Computed values

| compound | space group | functional | result |
|---|---|---|---|
| (Cd, O)-codoped GaSe (10^16.6 and 10^16 cm⁻³, respectively) grown at 575 °C, an anion share of 1 and a hydrogen partial pressure of 10^0 bar | - | VASP (PBEsol with hybrid band edges) | log₁₀ of the hole density in cm⁻³ 16.08; log₁₀ of the charge carried by compensating defects in e per cm³ 15.55; log10 concentration at the solubility limit (at./cm³) 16.38; dopant chemical potential relative to saturation 0.0719 eV |
| Co2Ga6Pr | P4/mmm, No. 123 | r²SCAN | calculated density 7.76 g/cc; density of states at the Fermi energy 0.249 per eV per atom |
| BaAu$_5$ | P6/mmm | r²SCAN | formation enthalpy -0.49 eV per atom |
| BaCuBi | P6$_3$/mmc | r²SCAN+rVV10 | formation enthalpy -0.68 eV per atom |
| Ag on Pd(100) (substrate temperature 252 K, deposition rate 0.01 ML/s) | - | PBE barriers and bonds in kinetic Monte Carlo | log10 of the island density in cm⁻² 12.66; proportion of seed left uncovered after 1 monolayers 11.9 % |
| Ir$_3$Zn | R$\bar{3}$m | r²SCAN | volume per atom 14.0 A^3/atom |
| KBaScGe$_2$O$_7$ | P$\bar{1}$ | r²SCAN | computed minimum direct band gap 4.89 eV |
| ZrAsTe | Immm | r²SCAN+rVV10 | volume per atom 22.8 A^3/atom |